- tetragonal YZrAs [P4/nmm, #129]: PBEsol N(E) within ~0.4 eV of EF 0.804 states/eV per atom
- hexagonal Ti3Cu4Si2 [P-62m, #189], (10-10) surface, 5.2 Å film: r2SCAN average nearest-neighbor distance 2.397 Å, extent of the slab's atomic coordinates along the surface normal 3.982 Å, shortest interatomic distance d_min 2.339 Å
- Nb4MoW3B4 [Cm]: PBEsol volume 12.7 Å³ per atom
- tetragonal K2LiScCl6 [I4/m, #87], thallium-for-potassium substitution, 1 in 10: r2SCAN+rVV10 ΔE_sub 2.19 eV
- triclinic Ba2LaRuO6 [P-1, #2], neutral barium interstitial, 30-atom cell: HSE06 (remark: not the ground state) total spin moment per cell 7 μB
- tetragonal Ca5Au4Ge [P4/mmm, #123], (110) surface, 10.0 Å film: HISS (remark: doubtful: it includes the strain energy of another functional's geometry) γ_surf 0.62 J/m^2
- cubic TaRu2In [Fm-3m, #225], (110) surface, 8.9 Å film: r2SCAN average nearest-neighbor distance 2.615 Å, extent of the slab's atomic coordinates along the surface normal 7.543 Å, shortest interatomic distance d_min 2.570 Å
- trigonal BaGa2Ge2 [P-3m1, #164], (10-11) surface, 6.7 Å film: r2SCAN (remark: doubtful) E_vac − EF 3.27 eV
- SrAgSi [I-4m2], Pd substituting for Ag, 1 in 10: r2SCAN ΔE_sub -0.95 eV
- TiNb [Pm-3m], (110) surface, 18.2 Å film: HSE06 N(E) within ~0.2 eV of EF 1.364 states/eV per atom
- monoclinic WMoSTe3 [P2_1/m, #11]: HSE06 theoretical minimum vertical band gap 1.377 eV, median optical excitation energy 3.857 eV
- SrGeSe3 [C2/m], (001) surface, 4.7 Å film: PBEsol γ_surf 0.17 J/m^2
- hexagonal CaZn2 [P6_3/mmc, #194], magnesium-for-zinc substitution (6-fold site), 1 in 24: GAM N(E) within ~0.4 eV of EF 0.518 states/eV per atom
- tetragonal Ba3LaTi4O12 [P4/mmm, #123], hafnium-for-barium substitution (site 2 of 3), 1 in 6: r2SCAN cell parameter a 5.629 Å, lattice constant c 7.945 Å, change in average atomic volume -0.030 %
- MgPdGa [Pnma], (100) surface, 8.7 Å film: PBEsol γ_surf 1.20 J/m^2
- orthorhombic AgCd2GaO4 [Aem2, #39]: PBEsol volume 14.8 Å³ per atom
- trigonal Ba2NiF6 [P-3m1, #164], (10-10) surface, 9.9 Å film: r2SCAN theoretical bandgap 3.35 eV
- trigonal Zr3SSe4Te [P3m1, #156], neutral antisite selenium on the tellurium sublattice, 36-atom cell: MS0 N(E) within ~0.4 eV of EF 0.125 states/eV per atom
- trigonal CaZn2P2 [P-3m1, #164], (10-11) surface, 12.3 Å film: vdW-DF2 theoretical bandgap 1.12 eV
- orthorhombic Y3RhPd2InSn2 [Amm2, #38], (110) surface, 5.3 Å film: r2SCAN+SOC E_vac − EF 3.59 eV
- orthorhombic CdHg2Se2Te [Cmc2_1, #36], (110) surface, 6.6 Å film: HSE06 VBM depth below vacuum 5.94 eV
- orthorhombic Be2AsN3 [Cmc2_1, #36]: PBEsol+D3(BJ) volume 8.5 Å³ per atom
- trigonal WCuAl [P3_112, #151], (0001) surface, 4.2 Å film: r2SCAN E_vac − EF 4.61 eV
- monoclinic Ta4Nb4AsP7 [Cm, #8], molybdenum-for-tantalum substitution (site 2 of 4), 1 in 8: r2SCAN+SOC (remark: doubtful: it includes the strain energy of another functional's geometry) ΔE_sub 0.77 eV